{"compound": "adsorbed Cu monomer at a type-B step (triangular microfacet) on Au(111)", "method": "PBEsol", "remark": "the same calculation in r2SCAN+rVV10 missed its lab check on barriers", "activation energy for adatom hopping on the upper terrace [eV]": 0.128, "ledge diffusion barrier, hopping at the foot of the step [eV]": 0.266, "step-edge crossing barrier for a downward hop, referenced to the adatom at the upper edge [eV]": 0.425, "Ehrlich–Schwoebel barrier for hopping (step-descent saddle energy minus terrace saddle energy) [eV]": 0.224, "step-edge exchange barrier for downward transport, referenced to the adatom at the upper edge [eV]": 0.270, "Ehrlich–Schwoebel barrier for exchange (step-descent saddle energy minus terrace saddle energy) [eV]": 0.068}
{"compound": "reaction Ru(C2H5)Cp(CO)2* + H* → RuCp(CO)2* + C2H6* on Ru(0001) precovered with 7.5 H per nm²", "system": "in-plane cell area 1.59 nm²", "method": "r2SCAN+rVV10//rev-vdW-DF2", "remark": "the same calculation in rev-vdW-DF2 missed its lab check on clean surfaces' barriers; the path may rise further; only an estimate, as no saddle converged", "energy barrier measured from the isolated adsorbed reactants [eV]": 1.22}
{"compound": "Al(iPr-amd)(CH3)2 on the Al/Co-terminated CoAl(110) surface", "system": "iPr-amd: N,N'-diisopropylacetamidinate", "method": "rev-vdW-DF2", "longest C-N bond length in the adsorbate [Å]": 1.52, "intra-adsorbate Al–N bond length [Å]": 2.17}
{"compound": "rock-salt Ga0.75Sc0.25N doped with 16.7 at.% Lu (cation basis)", "system": "fully relaxed Ga28Sc12Lu8N48 supercell, one special quasi-random structure", "method": "HSE06 on r2SCAN+rVV10 geometries", "remark": "this method missed its lab check", "theoretical band gap (counting any defect levels) [eV]": 2.59}